When H2 adsorbed on a full inhibitor layer of butanal (bound by butanal → C4H7O* + ½ H2; 5.6 per nm²) on bare TiN(100) (1.78 nm² cell) is calculated with r2SCAN+rVV10, the change in the cell's dipole moment on adsorption (positive if its positive end points outward) is -0.02 e Å, the change in work function on adsorption is 0.02 eV, the zero-point correction to the adsorption energy is 0.15 eV and the harmonic entropy of adsorption (250 °C, 1 bar) is -113 J/(mol K).

When bis(tert-butylimido)bis(dimethylamido)molybdenum adsorbed on clean distorted cubic-phase TaN(100) (1.54 nm² supercell) is calculated with r2SCAN+rVV10 (remark: a structure isn't fully relaxed; the adsorbed molecule has a nearly broken bond; the ideal slab's distortion is peculiar to this cell), the change in the cell's dipole moment on adsorption (positive if its positive end points outward) is 0.55 e Å, the change in work function on adsorption is -0.72 eV and the zero-point correction to the adsorption energy is 0.13 eV.

We ran r2SCAN+rVV10 on H2O adsorbed on a full inhibitor layer of butanoic acid (bound by nPrCOOH + OH* → C4H7O2* + H2O; 5.0 per nm²) on amorphous HfO2 with 6.7 OH per nm² (1.19 nm² cell) (remark: one patch of a glass that a learned potential made) and found that its change in the cell's dipole moment on adsorption (positive if its positive end points outward) is 0.12 e Å, its zero-point correction to the adsorption energy is 0.12 eV and its harmonic entropy of adsorption (250 °C, 1 bar) is -155 J/(mol K).

We ran r2SCAN+rVV10 on H2O adsorbed on a full inhibitor layer of butylphosphonic acid (bound by BuPO3H2 + H* → PC4H10O3* + H2; 5.1 per nm²) on H-passivated Si(100)-2×1 with each dimer atom bonded to one H (1.18 nm² supercell) and found that its change in the cell's dipole moment on adsorption (positive if its positive end points outward) is 0.14 e Å, its zero-point correction to the adsorption energy is 0.08 eV and its harmonic entropy of adsorption (250 °C, 1 bar) is -148 J/(mol K).

When (1-ethyl-1,4-cyclohexadiene)(ethylbenzene)ruthenium adsorbed on bare Co(0001) surface (1.47 nm² supercell) is calculated with r2SCAN+rVV10 (remark: the adsorbed molecule has a nearly broken bond), the change in the cell's dipole moment on adsorption (positive if its positive end points outward) is 1.16 e Å, the change in work function on adsorption is -1.42 eV, the zero-point correction to the adsorption energy is -0.18 eV and the harmonic entropy of adsorption (250 °C, 1 bar) is -201 J/(mol K).

We ran r2SCAN+rVV10 on HCl adsorbed on a full inhibitor layer of acetic acid (bound by AcOH + OH* → C2H3O2* + H2O; 0.7 per nm²) on methylated amorphous SiO2 with 2.8 Si-CH3/nm² and 1.4 OH/nm² (model of SiOCH) (1.45 nm² supercell) (remark: one patch of a glass that a learned potential made; the slab may have a lower form) and found that its change in the cell's dipole moment on adsorption (positive if its positive end points outward) is -0.22 e Å, its zero-point correction to the adsorption energy is 0.05 eV and its harmonic entropy of adsorption (250 °C, 1 bar) is -120 J/(mol K).

We ran r2SCAN+rVV10 on MoO2Cl2 adsorbed on W(110)-(2×1)-O (0.5 ML, threefold hollow sites) (1.13 nm² supercell) (remark: a bond of the adsorbed molecule is much longer than in the gas) and found that its change in the cell's dipole moment on adsorption (positive if its positive end points outward) is -0.43 e Å, its change in work function on adsorption is 0.65 eV, its zero-point correction to the adsorption energy is 0.02 eV and its harmonic entropy of adsorption (250 °C, 1 bar) is -206 J/(mol K).

We ran r2SCAN+rVV10 on (benzene)(1,3-cyclohexadiene)ruthenium adsorbed on β-phase Si3N4(0001) covered by 6.0 OH and 6.0 NH per nm² (1.50 nm² supercell) (remark: the slab has a lower form) and found that its change in the cell's dipole moment on adsorption (positive if its positive end points outward) is 0.71 e Å, its zero-point correction to the adsorption energy is 0.04 eV and its harmonic entropy of adsorption (250 °C, 1 bar) is -194 J/(mol K).

When H2 adsorbed on amorphous Al2O3 with 7.2 OH per nm², carrying the product of Mo(MeCp)(CO)2(NO) → Mo(MeCp)(CO)(NO)* + CO (1.11 nm² cell) is calculated with r2SCAN+rVV10 (remark: one patch of a glass that a learned potential made; the slab has a lower form), the change in the cell's dipole moment on adsorption (positive if its positive end points outward) is 0.01 e Å and the zero-point correction to the adsorption energy is 0.06 eV.

We ran r2SCAN+rVV10 on MoO2Cl2 adsorbed on H-passivated Ge(100)-2×1 with each dimer atom bonded to one H (1.28 nm² supercell) and found that its change in the cell's dipole moment on adsorption (positive if its positive end points outward) is -0.07 e Å, its zero-point correction to the adsorption energy is 0.01 eV and its harmonic entropy of adsorption (250 °C, 1 bar) is -162 J/(mol K).

We ran r2SCAN+rVV10 on bis(ethylcyclopentadienyl)ruthenium adsorbed on model ruthenium native oxide, disordered RuO2 on Ru(0001), OH density 3.8 per nm² (1.57 nm² supercell) (remark: one patch of a glass that a learned potential made) and found that its change in the cell's dipole moment on adsorption (positive if its positive end points outward) is 0.61 e Å, its change in work function on adsorption is -0.69 eV, its zero-point correction to the adsorption energy is 0.02 eV and its harmonic entropy of adsorption (250 °C, 1 bar) is -181 J/(mol K).